Calculations on Sr3SiSe (P3m1) with PET-OMat-S (machine-learned potential) yield a lowest Γ-point phonon frequency excluding acoustic modes (imaginary reported as negative) of 40.99 1/cm. With PET-MAD-S 1.6 (machine-learned potential), we obtain for Hf2ZrWSi4 (Pmm2) a lowest Γ-point phonon frequency excluding acoustic modes (imaginary reported as negative) of -37.26 1/cm. Calculations on Mg2AsBr (R3m) with PET-OMat-S (machine-learned potential) yield a lowest Γ-point phonon frequency excluding acoustic modes (imaginary reported as negative) of 41.50 1/cm. Calculations on PbSb2O6-type strontium metaantimonate with PBEsol yield a lowest Γ-point phonon frequency excluding acoustic modes (imaginary reported as negative) of 125.1 1/cm, a mean high-frequency relative permittivity of 3.479, a polarization-averaged long-wavelength refractive index of 1.865 and an optical birefringence (extraordinary minus ordinary) of -0.182. With PBEsol, we obtain for SiTeO4 (Cmmm) (on the lattice of GeTeO4) a lowest Γ-point phonon frequency excluding acoustic modes (imaginary reported as negative) of -158.2 1/cm. Calculations on MgScLuO4 (I4mm) with PBEsol yield a lowest Γ-point phonon frequency excluding acoustic modes (imaginary reported as negative) of -210.6 1/cm and a mean high-frequency relative permittivity of 4.943. With SevenNet-0 (machine-learned potential), we obtain for MnFeCo3Ni3 (P-4m2) a lowest Γ-point phonon frequency excluding acoustic modes (imaginary reported as negative) of 84.62 1/cm. With PBEsol, we obtain for a sheet of YLuCl6 (+1.5% biaxial strain in its plane) a lowest Γ-point phonon frequency excluding acoustic modes (imaginary reported as negative) of 52.00 1/cm. With Stillinger-Weber (force field), we obtain for CdZn4S5 (I-4m2) a lowest Γ-point phonon frequency excluding acoustic modes (imaginary reported as negative) of 55.98 1/cm. With SevenNet-0 (machine-learned potential), we obtain for alpha-lanthanum dicarbide a lowest Γ-point phonon frequency excluding acoustic modes (imaginary reported as negative) of 184.6 1/cm. Calculations on an atomically thin sheet of tin ditelluride with PBE yield a lowest Γ-point phonon frequency excluding acoustic modes (imaginary reported as negative) of 68.12 1/cm. With PBE, we obtain for LiRuZn2 (Fm-3m) a lowest Γ-point phonon frequency excluding acoustic modes (imaginary reported as negative) of 170.1 1/cm. Calculations on Co6Ag (P-3m1) with EAM (force field) yield a lowest Γ-point phonon frequency excluding acoustic modes (imaginary reported as negative) of 27.00 1/cm. With PBEsol, we obtain for Cu5Cl4Br (I4/mmm) a lowest Γ-point phonon frequency excluding acoustic modes (imaginary reported as negative) of -52.99 1/cm and a mean high-frequency relative permittivity of 7.568. Calculations on CsH2SbO4 (P21) (on the lattice of CsH2PO4) with PBE yield a lowest Γ-point phonon frequency excluding acoustic modes (imaginary reported as negative) of 35.67 1/cm, a mean high-frequency relative permittivity of 3.000 and a polarization-averaged long-wavelength refractive index of 1.732. With PET-OMat-S (machine-learned potential), we obtain for PtIrGeSi (Pm) a lowest Γ-point phonon frequency excluding acoustic modes (imaginary reported as negative) of 53.63 1/cm. Calculations on AlGaSb2 (P-4m2) with PET-OMAD-S (machine-learned potential) yield a lowest Γ-point phonon frequency excluding acoustic modes (imaginary reported as negative) of 59.84 1/cm. With SevenNet-l3i5 (machine-learned potential), we obtain for Nb2As3 (C2/m) a lowest Γ-point phonon frequency excluding acoustic modes (imaginary reported as negative) of 72.55 1/cm. Calculations on cobalt monoboride (Cmcm) (+2.4% uniaxial strain along [100]) with PBE yield a lowest Γ-point phonon frequency excluding acoustic modes (imaginary reported as negative) of 179.1 1/cm. Calculations on aluminum antimonide (F-43m) (+3% biaxial strain in the (111) plane) with PBEsol yield a lowest Γ-point phonon frequency excluding acoustic modes (imaginary reported as negative) of 292.1 1/cm. With PBE, we obtain for Ge2SSe (R-3m) (at 0.5 GPa) a lowest Γ-point phonon frequency excluding acoustic modes (imaginary reported as negative) of -106.3 1/cm. Calculations on wurtzite copper hydride (+2% biaxial strain in the (10-10) plane, other dimensions held) with PBEsol yield a lowest Γ-point phonon frequency excluding acoustic modes (imaginary reported as negative) of 86.96 1/cm. Calculations on Al2PAs (P3m1) with PET-OMAD-S (machine-learned potential) yield a lowest Γ-point phonon frequency excluding acoustic modes (imaginary reported as negative) of 79.57 1/cm. Calculations on NaInPCl (P-6m2) with SevenNet-0 (machine-learned potential) yield a lowest Γ-point phonon frequency excluding acoustic modes (imaginary reported as negative) of -60.25 1/cm. Calculations on PdIn2Zn (Pmm2) with MACE-MPA-0 (machine-learned potential) yield a lowest Γ-point phonon frequency excluding acoustic modes (imaginary reported as negative) of 57.26 1/cm. Calculations on Ta3Cr3N4 (P4mm) with PET-OMat-S (machine-learned potential) yield a lowest Γ-point phonon frequency excluding acoustic modes (imaginary reported as negative) of 62.15 1/cm. With SevenNet-l3i5 (machine-learned potential), we obtain for La2PbHfO6 (R-3) a lowest Γ-point phonon frequency excluding acoustic modes (imaginary reported as negative) of 68.07 1/cm. With revPBE, we obtain for ZnSnN2 (P3m1) a lowest Γ-point phonon frequency excluding acoustic modes (imaginary reported as negative) of 81.25 1/cm. Calculations on Al2NP (P3m1) (+4.5% shear strain between [0001] and [1-100]) with LDA yield a lowest Γ-point phonon frequency excluding acoustic modes (imaginary reported as negative) of 146.5 1/cm. With PET-OMAD-S (machine-learned potential), we obtain for InYB2N4 (Pmm2) a lowest Γ-point phonon frequency excluding acoustic modes (imaginary reported as negative) of -191.6 1/cm. With PET-OMAD-S (machine-learned potential), we obtain for InGaB2N4 (P3m1) a lowest Γ-point phonon frequency excluding acoustic modes (imaginary reported as negative) of 93.93 1/cm. Calculations on boron arsenide (P63/mmc) (-1% biaxial strain in the (0001) plane) with r2SCAN+rVV10 yield a lowest Γ-point phonon frequency excluding acoustic modes (imaginary reported as negative) of 27.30 1/cm.